Computed values

NaAuO2(100) surface (Cmcm), 9.0 Å film by HSE06 → theoretical energy gap 2.39 eV
Hf4ZnInN2 (P-6m2), neutral Zn on the In site, 32-atom cell, from the pure elements by HSE06 (remark: doubtful: it includes the strain energy of another functional's geometry) → energy of formation 0.25 eV
V2Pd (Fmmm) by PBEsol → average DOS within approximately ±0.4 eV of the Fermi level 1.560 states/eV per atom
In3GaAlAs3Sb2 (Cm) by MACE-MPA-0+D3(BJ) (machine-learned potential) → polycrystalline longitudinal sound velocity 3.886 km/s, speed of sound (shear waves, polycrystal) 1.939 km/s, Debye temperature from elastic wave velocities 212.3 K
Fe4CoIr7 (Cmmm) by PET-OMat-S (machine-learned potential) (remark: not the ground state) → isotropic shear modulus μ (Hill approximation) 127.5 GPa, VRH Young's modulus 299.7 GPa, highest Γ-point phonon frequency of the simulation cell 249.0 cm-1, formation energy referenced to the Cmmm phases of Fe5Ir7 and Co5Ir7 1.462 meV/atom, Poisson's ratio (Voigt–Reuss–Hill average) 0.175, polycrystalline longitudinal sound velocity 4.376 km/s
RbLi2BiCl6(11-20) surface (R-3), 13.1 Å film by HSE06 (remark: doubtful: the cells may differ in a second way, such as a distortion that only some of them made, so their differences needn't come from the stated change) → ionization potential (IP) 7.67 eV
LuRhSn (P31m), Ag substituting for Rh (next to 6 Lu and 3 Sn), 1 in 9 by HSE06 (remark: doubtful: it includes the strain energy of another functional's geometry) → substitutional energy 1.09 eV
Ga7As5Sb2 (P1), neutral As on the Sb site (site 2 of 2), 28-atom cell by GW (G₀W₀@r²SCAN) → theoretical largest gap near EF 0.919 eV, theoretical highest occupied to lowest unoccupied eigenvalue gap 0.919 eV
HfPdSb(010) surface (Pnma), 10.9 Å film by r2SCAN → average DOS within approximately ±0.2 eV of the Fermi level 0.522 states/eV per atom
TaNb3Co6Cu2 (Cm), neutral Ta on the Nb site (next to 10 Co, 2 Cu, 3 Nb and 1 Ta), 36-atom cell, from the pure elements by HSE06 (remark: doubtful: it includes the strain energy of another functional's geometry) → energy of formation -0.37 eV
Zr2N2Te (P63/mmc) by PBEsol → average DOS within approximately ±0.4 eV of the Fermi level 0.118 states/eV per atom
RuNi3Al4 (P4/mmm) by PBEsol → lowest zone-centre optic mode frequency (negative when imaginary) 110.2 cm-1
YAu4Sn (P4/mmm), (110) surface, 10.3 Å film by PBEsol → specific surface energy 0.75 J/m2
GeSiC2 (Ama2), (100) surface, 10.6 Å film by r2SCAN → average DOS within approximately ±0.2 eV of the Fermi level 0.233 states/eV per atom
Ni2GaGe2(100) surface (Pmmn), 6.0 Å film by PBEsol → electron work function 4.76 eV
Hf5ZrN6 (Cm), neutral N vacancy defect (site 4 of 6), 36-atom cell by PBEsol → average DOS within approximately ±0.4 eV of the Fermi level 0.267 states/eV per atom
La3AuAl3Si2(10-10) surface (P-62m), 6.2 Å film by HISS → electron work function 2.50 eV
BaSrPt(11-20) surface (P3m1), 8.8 Å film by r²SCAN+D3(BJ) → electron work function 2.54 eV
Ca3HfPd4 (P4/mmm), Ti at the Hf position, 1 in 4 by PET-OMat-S (machine-learned potential) → substitutional energy 0.62 eV
NpAsTe (P4/nmm) by HSE12s → total magnetic moment per atom 1.26 μB/atom
BaYZn2Ge2, film with its surfaces parallel to the (11-20) planes, about 8 Å thick (on the ordered crystal's own axes), with Cd for the outermost Zn by r2SCAN → electron work function 3.65 eV
Mn2CoO6, isolated sheet by HISS → theoretical largest gap near EF 3.910 eV, theoretical highest occupied to lowest unoccupied eigenvalue gap 3.910 eV, maximum local spin moment 2.795 μ_B
La4CoSb2 (Cmmm) by HISS+SOC → average DOS within approximately ±0.4 eV of the Fermi level 0.510 states/eV per atom
A15 V3Pd (Pm-3n), Mo substituting for V, 16.7% Mo by r2SCAN → average DOS within approximately ±0.4 eV of the Fermi level 1.212 states/eV per atom